rhombohedral PdPtSi₂ (No. 160)
functional: HSE06 hybrid DFT
calculated E_gap: 0.00 eV

tetragonal TaCuF₆ (No. 132)
functional: HSE06 hybrid DFT
calculated E_gap: 3.79 eV

tetragonal Ti₂SrPbO₆ (No. 123)
functional: HSE06 hybrid DFT
calculated E_gap: 3.23 eV
expt.: Pb0.5Sr0.5TiO3 (alloy): optical gap = 3.55 eV (film)

B2 ZrPt
functional: TPSS
calculated E_gap: 0.00 eV
expt.: ZrPt (Cmcm): band gap = 0 eV (a metal, no gap)

SnHgZn2S4 (I-42m), -3% biaxial strain in the (001) plane, other dimensions held
functional: HSE06 hybrid DFT
calculated E_gap: 1.74 eV

monoclinic WMoZrO₈ (No. 8), +0.75% uniaxial deformation along [010]
functional: MS1
calculated E_gap: 3.16 eV

tetragonal Al₄Hf₂Y (No. 139), biaxial ε∥ = +1.6%, (001) plane
functional: HSE06 hybrid DFT
calculated E_gap: 0.00 eV

monoclinic Al₂Cd₂SiGeO₈F₂ (No. 5)
functional: TPSS
calculated E_gap: 2.83 eV

tetragonal IrCaNaH₆ (No. 129), +1.6% biaxial strain in (001), no Poisson relaxation
functional: mBJ
calculated E_gap: 4.09 eV

tetragonal SmLiS₂ (No. 123)
functional: DFT (PBEsol)
calculated E_gap: 0.00 eV

In2S3 (R-3c), +0.75% uniaxial strain along [0001]
functional: DFT-LDA
calculated E_gap: 0.23 eV
expt.: unstrained In2S3 (β, I41/amd): band gap = 2.1 eV (indirect)

Au2AsPS8 (P-4)
functional: DFT (PBEsol)
calculated E_gap: 0.61 eV